Computed values

AcIrCoO$_6$ (space group No. 149), neutral F interstitial (F$_{\mathrm{i}}$), pure-element reservoirs, 27-atom supercell by PBEsol -> defect formation energy -1.41 eV
NaClF$_2$(10$\bar{1}$0) surface (space group No. 166), film 8.6 angstroms in thickness by MGGAC -> conduction band minimum below the vacuum level 4.82 eV
Nb$_6$RuAu (space group No. 200), Li dopant on an Au site (LiAu), 1 out of 4 by rev-vdW-DF2 (remark: doubtful: it includes the strain energy of another functional's geometry) -> substitutional energy 2.00 eV
CoPSe(001) surface (space group No. 198), film 8.3 angstroms in thickness by PBEsol -> γ$_{surf}$ 1.28 J/m2
In$_2$PSb(010) surface (space group No. 11), film 5.5 angstroms in thickness by PBEsol (remark: doubtful) -> work function 4.55 eV
SnGeSi$_4$N$_8$ (space group No. 6) by mBJ -> calculated widest DOS gap near the Fermi level E$_F$ 3.854 eV, calculated gap between the highest occupied and lowest unoccupied levels 3.854 eV
RbZn$_2$BO$_3$Br$_2$ (space group No. 155), S dopant on a Br site (SBr), 1 out of 8 by r2SCAN+D4 -> substitutional energy 2.89 eV
Co$_2$B(100) surface (space group No. 140), film 4.9 angstroms in thickness by HISS (remark: doubtful: it includes the strain energy of another functional's geometry) -> γ$_{surf}$ 1.91 J/m2
Si(010) surface (space group No. 11), H-passivated thin film, t = 5.8 Å by PBEsol -> surface energy γ relative to the bulk crystal and gas-phase H$_2$ 0.134 J/m2
Ga$_2$Al$_5$N$_7$ (space group No. 44) by MS2 -> calculated widest DOS gap near the Fermi level E$_F$ 3.417 eV, calculated gap between the highest occupied and lowest unoccupied levels 3.417 eV
NbPd$_9$Ag$_2$ (space group No. 123), Cd dopant on an Ag site (CdAg), 1 out of 4 by r2SCAN -> substitutional energy -0.99 eV
ReI$_3$ (space group No. 11) by r2SCAN+rVV10 -> heat of formation -0.38 eV per atom [measured: ReI3 (phase not stated): formation enthalpy -10 kJ/mol (single crystal, 298 K)]
wurtzite-stannite Ag$_2$HgSnSe$_4$ by LDA (remark: doubtful: it includes the strain energy of another functional's geometry) -> heat of formation -0.10 eV per atom
HfTiNi2Si2 (space group R3m), neutral Ni vacancy (next to 3 Hf, 4 Si and 1 Ti), 24-atom cell, from the pure elements by SevenNet-l3i5 (machine-learned potential) -> defect formation energy 1.31 eV
Hg$_2$Zn$_3$S$_4$Se (space group No. 119), neutral antisite Se on the Hg sublattice (SeHg), pure-element reservoirs, 30-atom supercell by PET-OMat-S (machine-learned potential) -> defect formation energy 1.72 eV
Mn$_2$Fe$_5$Ni$_3$ (space group No. 10) by BEEF-vdW -> DOS within ~0.4 eV of E$_F$ 1.129 states/eV per atom, DOS spin polarization near E$_F$ -28.44 %, largest atomic spin magnetic moment 2.984 Bohr magnetons
Co$_2$Pd$_3$ (space group No. 166) by SevenNet-l3i5 (machine-learned potential) -> shear modulus (VRH average) 60.56 GPa, VRH Young's modulus 161.1 GPa, elastic stiffness coefficient c$_{11}$ 282.0 GPa, elastic stiffness coefficient c$_{12}$ 132.1 GPa, elastic stiffness coefficient c$_{13}$ 91.19 GPa, elastic stiffness coefficient c$_{33}$ 240.7 GPa
In$_3$GaTeSeS$_2$ (space group No. 6) by AM05 -> reciprocal of the direction-averaged inverse hole effective mass 0.501 mₑ
chalcopyrite CuAlSe$_2$, Te dopant on an Al site (TeAl), 10% Te doping by r2SCAN -> total magnetization of the cell 1 Bohr magnetons, largest atomic spin magnetic moment 0.243 Bohr magnetons
InGaZnO4 (space group R3m), neutral S interstitial, 28-atom cell by r2SCAN -> maximum host-atom displacement 1.334 Å
Sn4S4Te3Se (space group Pm) by r2SCAN+D3(BJ) -> heat of formation -0.36 eV per atom
RaAg$_2$SnSe$_4$(010) surface (space group No. 23), film 11.3 angstroms in thickness by HISS -> VBM depth below vacuum 6.20 eV
LaHfAu2Ga2 (space group P-6m2), (11-20) surface, 4.4 Å film by r2SCAN -> avg. NN distance r$_{NN}$ 2.838 Å, extent of the slab's atomic coordinates along the surface normal 2.711 Å, minimum distance between any two atoms 2.750 Å
Cd$_4$Hg$_2$Se$_3$Te$_3$ (space group No. 156), neutral Cd-site vacancy (VCd) (site 3 of 4), pure-element reservoirs, 36-atom supercell by r2SCAN (remark: doubtful) -> defect formation energy 3.48 eV
BaIn$_2$Ga$_2$(100) surface (space group No. 139), film 7.1 angstroms in thickness by MS-B86bl (remark: doubtful: it includes the strain energy of another functional's geometry) -> γ$_{surf}$ 0.60 J/m2
B$_5$P$_2$AsSb$_2$ (space group No. 160), Sn dopant on a Sb site (SnSb) (site 2 of 2), 1 out of 6 by optB88-vdW (remark: doubtful: it includes the strain energy of another functional's geometry) -> substitutional energy 0.53 eV
Ag$_3$Al(100) surface (space group No. 12), film 4.0 angstroms in thickness by LDA (remark: doubtful: the cells may differ in a second way, such as a distortion that only some of them made, so their differences needn't come from the stated change) -> DOS within ~0.2 eV of E$_F$ 0.303 states/eV per atom
MgY$_2$Rh (space group No. 123), Cu dopant on a Mg site (CuMg), 1 out of 8 by r2SCAN+rVV10+SOC (remark: doubtful: it includes the strain energy of another functional's geometry) -> substitutional energy 0.24 eV
CdZn4S2Te3 (space group Cm) by PBEsol (remark: without LO-TO splitting) -> top zone-centre optical mode 311 cm-1
Ta$_2$Ni$_2$GeSi (space group No. 26) by r2SCAN -> unit-cell parameter a 3.699 Å, b-axis length 7.092 Å, lattice parameter c 6.227 Å
CoPt$_2$Ni (space group No. 25) by LDA (remark: doubtful: it includes the strain energy of another functional's geometry) -> heat of formation 0.00 eV per atom
Mo3Al2C (space group P4132), In substituting for Al, 1 in 8 by r2SCAN -> substitutional energy 1.11 eV